A (101̄2)-oriented surface of InSnBi (P6₃/mmc, No. 194) was studied in r²SCAN+rVV10, where its work function equals 4.14 eV.
A (011̄2)-oriented surface of Ca₃BiTe₂ (P3̄m1, No. 164) was studied in r²SCAN+rVV10, where its work function equals 4.22 eV.
Within r²SCAN, a (101)-oriented surface of oP10-CrB₄ (NM calculation) is found to have a work function of 5.27 eV.
Within r²SCAN, a (112̄0)-oriented surface of VGe₂ (P6₂22, No. 180) is found to have a work function of 4.19 eV.
Within r²SCAN, a (110)-oriented surface of TaW₂B (I4₁/amd, No. 141) is found to have a work function of 4.76 eV.
Within r²SCAN, the (100) surface of Ti4GeSi3 (P21/m) is found to have a work function of 3.94 eV.
Within r²SCAN, the (01-13) surface of HfNb3C4 (P-3m1) is found to have a work function of 3.73 eV.
Within r²SCAN, a (112̄0)-oriented surface of AgCd₃ (P6₃/mmc, No. 194) is found to have a work function of 4.00 eV.
Within r²SCAN, a (0001)-oriented surface of Cr₃Tc₂C₄ (R3m, No. 160) (NM calculation) is found to have a work function of 4.32 eV.
Within r²SCAN, a (110)-oriented surface of MnB (I4₁/amd, No. 141) is found to have a work function of 4.82 eV.
Within GGA-PBEsol, a (0001)-oriented surface of In₃O₂ (P3̄m1, No. 164) is found to have a work function of 3.77 eV.
Within r²SCAN, a (112̄0)-oriented surface of TbFe₆Sn₄ (R3̄m, No. 166) is found to have a work function of 4.05 eV.
Within r²SCAN, a (110)-oriented surface of La₃CuN₃ (P4/mmm, No. 123) is found to have a work function of 1.82 eV.
A (211)-oriented surface of Ta₃Sb (Pm3̄n, No. 223) was studied in r²SCAN, where its work function equals 3.82 eV.
Within r²SCAN, a (011̄2)-oriented surface of ZrNb₇ (R3̄m, No. 166) is found to have a work function of 4.41 eV.
The (210) surface of ε-Ti2N (P42/mnm) was studied in r²SCAN, where its work function equals 3.92 eV.
Within r²SCAN, the (111) surface of FeNi2Pt (P42/mmc) is found to have a work function of 4.64 eV.
Within r²SCAN, a (011̄5)-oriented surface of MnNi₄Ga₃ (R3̄m, No. 166) is found to have a work function of 4.41 eV.
The (110) surface of CuAg2Ge2Si3P6 (I-42m) was studied in r²SCAN, where its work function equals 5.24 eV.
Within r²SCAN, a (331)-oriented surface of Ti₂VTc (Fm3̄m, No. 225) is found to have a work function of 3.91 eV.
A (010)-oriented surface of Rb₂KAg₉Au₆ (Pnma, No. 62) was studied in r²SCAN, where its work function equals 3.52 eV.
Within GGA-PBEsol, a (111)-oriented surface of Ac₂MgIn (Fm3̄m, No. 225) is found to have a work function of 3.09 eV.
Within r²SCAN, a (001)-oriented surface of FePd (P4/nmm, No. 129) is found to have a work function of 4.65 eV.
A (001)-oriented surface of Pt₆Si₅ (P2₁/m, No. 11) was studied in r²SCAN, where its work function equals 5.11 eV.